We ran HSE06 on Hg on Sn's site in rutile SnO2 (P42/mnm) (net spin 1 μB at charge -1 and 0 μB at charge -2) (remark: such energies were too low in their lab check) and found that its Franck-Condon photoionization energy for electron release from charge -2 is 1.45 eV and its vertical emission energy for recombination of a valence band hole with the defect in charge state -2 is 1.41 eV.
We ran r2SCAN on the V(In)-Sn(In) complex in bixbyite In₂O₃ (Ia-3, #206) (at In sites with 6 O neighbors (average 2.18 Å) and 6 O neighbors (average 2.19 Å), spin moment 2 μB in the +2 charge state and 1 μB in the +1 charge state) (remark: one charge would lose its carrier to a band; the host also self-traps holes; such energies were too low in their lab check) and found that its vertical hole photoionization energy of the defect in charge state +2 is 0.56 eV.
When the Hᵢ-Ga(Al) complex in alpha-Al₂O₃ (R-3c, #167) (overall spin moment 1 μB when the defect charge is -2, 0 μB when it is -3, metastable arrangement when it is -2) is calculated with DD-r2SCAN (remark: it has rearranged away from the named sites; the pair isn't bound at some charges; such values missed their lab check), the Franck-Condon photoionization energy for electron release from charge -3 is 3.65 eV and the vertical emission energy for recombination of a valence band hole with the defect in charge state -3 is 6.50 eV.
We ran HSE06 on O on N's site in h-BN (P63/mmc) (net spin 0 μB at charge +1 and 1 μB at charge 0) (remark: such energies were too low in their lab check) and found that its Franck-Condon photoionization energy for electron release from charge 0 is 2.26 eV and its vertical emission energy for recombination of a valence band hole with the defect in charge state 0 is 3.28 eV.
When F on O's site in hexagonal La2O3 (P-3m1) (on the O site with 6 La neighbours at a mean 2.73 Å, net spin 0 μB at charge +1 and 1 μB at charge 0) is calculated with DD-r2SCAN (remark: such values missed their lab check), the Franck-Condon photoionization energy for electron release from charge 0 is 1.58 eV.
We ran r2SCAN on Zr on C's site in C (Fd-3m) (net spin 0 μB at charge 0 and 1 μB at charge -1) (remark: such energies were too low in their lab check) and found that its Franck-Condon photoionization energy for electron release from charge -1 is 0.22 eV and its vertical emission energy for recombination of a valence band hole with the defect in charge state -1 is 4.13 eV.
When a Mn(Ti) center in rutile (TiO₂) (spin state with total moment 4 μB for defect charge -1 and 5 μB for defect charge -2) is calculated with HSE06 (remark: depends on the cell's size; such energies were too low in their lab check), the Franck-Condon photoionization energy for electron release from charge -2 is 2.34 eV.